Computed values

Pd substituting for Cu in chalcopyrite CuAlSe2 (I-42d) (1 in 16) was studied in optB88-vdW, where its net magnetic moment of the simulation cell (spin only) equals 0.984 μB and its largest on-site spin moment equals 0.413 μB.
A neutral La vacancy (site 2 of 3) in La₃Y₂LuO₉ (P3m1) (supercell of 30 atoms) was studied in r2SCAN+D3(BJ), where its net magnetic moment of the simulation cell (spin only) equals 3 μB and its largest on-site spin moment equals 0.343 μB.
A Ti atom occupying a Ga lattice site in GaS (R3̄m) (dopant: Ti, 7.14%) was studied in HLE17, where its net magnetic moment of the simulation cell (spin only) equals 1 μB and its largest on-site spin moment equals 1.040 μB.
A neutral N vacancy (site 4 of 6) in Hf3Zr2VN6 (P4mm) (48-atom cell) was studied in r²SCAN (remark: not the ground state; doubtful), where its net magnetic moment of the simulation cell (spin only) equals 8.572 μB.
Within vdW-DF2, a neutral Ni vacancy in perovskite KNiF3 (Pm-3m) (40-atom cell) is found to have a net magnetic moment of the simulation cell (spin only) of 0.006 μB and a largest on-site spin moment of 1.598 μB.
A Ga atom occupying a Si lattice site in KEuSiS₄ (P2₁/m) (1-in-4 replacement) was studied in PBEsol (remark: doubtful), where its net magnetic moment of the simulation cell (spin only) equals 26.48 μB.
A Ti atom occupying an I lattice site (site 2 of 2) in a sheet of LiInI₄O₁₂ (1-in-8 replacement) was studied in PBEsol+U, where its net magnetic moment of the simulation cell (spin only) equals 1 μB and its largest on-site spin moment equals 0.772 μB.
A neutral Tl self-interstitial in YTlGeBr₆ (P312) (supercell of 27 atoms) was studied in LAK, where its net magnetic moment of the simulation cell (spin only) equals 1 μB and its largest on-site spin moment equals 0.112 μB.
Co substituting for Nb in fergusonite YNbO4 (C2/c) (1 in 4) was studied in PBEsol+U, where its net magnetic moment of the simulation cell (spin only) equals 4 μB and its largest on-site spin moment equals 2.666 μB.
A Na atom occupying a Si lattice site in beta1-Ni₃Si (1-in-8 replacement) was studied in HSE06 (remark: doubtful), where its net magnetic moment of the simulation cell (spin only) equals 5.863 μB.
Within r2SCAN+rVV10, a Ni atom occupying a Zn lattice site (site 1 of 2) in monoclinic ZnAs₂ (1-in-8 replacement) (remark: doubtful: the moment doesn't fit the electron count, so bands are partly filled on this k-mesh) is found to have a net magnetic moment of the simulation cell (spin only) of 1.056 μB and a largest on-site spin moment of 0.597 μB.
Within optB86b-vdW+U, a vanadium atom occupying a W lattice site in Mg₃WN₄ (Pmn2₁) (1-in-4 replacement) is found to have a net magnetic moment of the simulation cell (spin only) of 0.998 μB and a largest on-site spin moment of 0.168 μB.
O substituting for F in Cs2KCuF6 (Fm-3m) (1 in 24) was studied in PBEsol, where its net magnetic moment of the simulation cell (spin only) equals 9 μB and its largest on-site spin moment equals 1.120 μB.
A neutral Cs vacancy in Cs₂UBr₆ (Fm3̄m) (supercell of 36 atoms) was studied in r²SCAN, where its net magnetic moment of the simulation cell (spin only) equals 6.997 μB and its largest on-site spin moment equals 1.905 μB.
Within r²SCAN, a neutral Al vacancy (site 1 of 3) in YGaAl₆N₈ (P4̄2m) (supercell of 32 atoms) (remark: doubtful: the cell, or its vacuum, may be too small for this result) is found to have a net magnetic moment of the simulation cell (spin only) of 1 μB and a largest on-site spin moment of 0.391 μB.
Within PBEsol, a N atom occupying an O lattice site in CsCoC₄O₄ (I4̄) (1-in-16 replacement) is found to have a net magnetic moment of the simulation cell (spin only) of 1 μB and a largest on-site spin moment of 0.436 μB.